{"formula": "bare W(110)", "case": "reaction WCl5 → WCl4* + Cl* at a full inhibitor layer of acetic acid (bound by AcOH → C2H3O2* + ½ H2; 7.4 per nm²), less one molecule per cell,, 1.48 nm² cell", "xc": "r²SCAN+rVV10", "remark": "the inhibitors move aside, over an unknown barrier", "Bader charge of the reacting Cl atom at the transition state [e]": -0.61}
{"formula": "θ-Al2O3", "sg": "C2/m, no. 12", "case": "H interstitial, minimum-energy configuration at every charge state", "xc": "HSE", "remark": "not checked against measurements", "change in formation energy at a hydrostatic volume change of -1.5% (charge -1, Fermi level at the valence band top) [meV]": 109, "change in formation energy at a hydrostatic volume change of +1.5% (charge -1, Fermi level at the valence band top) [meV]": -104, "change in formation energy at -2% biaxial strain in the (001) plane (charge -1, Fermi level at the valence band top) [meV]": 139, "change in formation energy at +2% biaxial strain in the (001) plane (charge -1, Fermi level at the valence band top) [meV]": -111, "change in formation energy at -1% strain under uniaxial stress along [100] (charge -1, Fermi level at the valence band top) [meV]": 52, "change in formation energy at +1% strain under uniaxial stress along [100] (charge -1, Fermi level at the valence band top) [meV]": -45}
{"formula": "the reaction Ni(acac)2* + H* → Ni(acac)* + Hacac* on Ni/Si-terminated NiSi(111) precovered with 2.6 H per nm²", "case": "1.54 nm² cell, Hacac: acetylacetone (enol), acac: acetylacetonate", "xc": "harmonic transition-state theory on RPBE//rev-vdW-DF2", "remark": "the layer rearranges into a higher form than its reference, and a lower one may exist; only an estimate, as no saddle converged; may be too fast, as any rise to the separated fragments isn't counted", "log10 of the forward rate constant in s⁻¹ (200 °C, per site at unit coverages)": -3.1, "log10 of the forward rate constant in s⁻¹ (300 °C, per site at unit coverages)": -0.5, "log10 of the forward rate constant in s⁻¹ (400 °C, per site at unit coverages)": 1.3}
{"formula": "ordered Hf0.5Zr0.5O2", "sg": "Pc, no. 7", "case": "Co atom occupying a Hf lattice site, μ_tot(q = -1) = 4 μB, μ_tot(q = -2) = 3 μB", "xc": "DD-r²SCAN", "remark": "such values missed their lab check", "relaxation energy (charge -1, from the geometry of charge -2) [eV]": 1.04, "Huang Rhys factor (charge -1, from the geometry of charge -2)": 23, "effective phonon energy (charge -1, along the -1/-2 configuration coordinate) [meV]": 39, "relaxation energy (charge -2, from the geometry of charge -1) [eV]": 1.19, "Huang Rhys factor (charge -2, from the geometry of charge -1)": 27, "effective phonon energy (charge -2, along the -1/-2 configuration coordinate) [meV]": 38}
{"formula": "2×1-reconstructed clean Si(001)", "case": "reaction Si3H8(g) → Si3H7* + H* (dissociative adsorption) at neighbouring atoms of two dimers in one row (bare Si and bare Si), lateral cell area of 2.36 nm²", "xc": "r²SCAN+rVV10", "remark": "this method missed its lab check on barriers", "activation barrier (from the adsorbed state) [eV]": 0.28, "transition-state energy (relative to the separated reactants) [eV]": -0.49, "overall barrier (largest rise from any state to a later one) [eV]": 0.28}
{"formula": "In-substituted GaN(0001) (one In at the closest equivalent top-layer position with no bond to the reaction site, surface otherwise H-covered)", "case": "reaction NH2* + H* → NH3(g) (recombinative desorption) at two neighbouring top atoms (Ga-NH2 and Ga-H), H coverage of 3/4 monolayer, surface supercell of 1.05 nm²", "xc": "HSE06-D3(BJ)//r²SCAN+rVV10", "remark": "not checked against measurements", "reaction energy (to the separated products) [eV]": 2.65, "reaction energy (to the adsorbed products, before desorption) [eV]": 0.92, "desorption energy of the gaseous product [eV]": 1.73}
{"formula": "GaN(0001), with OH on three in four of the top Ga atoms and H2O on the rest, after replacing 8.6 OH per nm² by F", "case": "reaction OH(surface) + 1/2 F2(g) → F(surface) + 1/2 O2(g) + 1/2 H2(g), 1.05 nm² cell", "xc": "HSE06//r²SCAN+rVV10", "remark": "not checked against measurements; the polar slab has an unscreened field; the starting surface has a lower form", "mean reaction energy (from zero up to this coverage) [eV]": -0.53}
{"formula": "amorphous InGaZnO4 (cooled at 270 K/ps)", "case": "O atom (bonded to 2 In, 1 Ga and 1 Zn; 2.55 Å from the defect) at an O vacancy holding one H (charge +1; as H on metal; the missing O was bonded to 2 In and 2 Ga; nearest metals Ga at 1.8 Å, In at 2.1 Å, Ga at 2.3 Å, In at 2.5 Å and In at 3.6 Å)", "xc": "r²SCAN", "remark": "such values missed their lab check; a learned potential made the glass", "quadrupole coupling C_Q of ¹⁷O [MHz]": 4.03, "field-gradient asymmetry η": 0.56}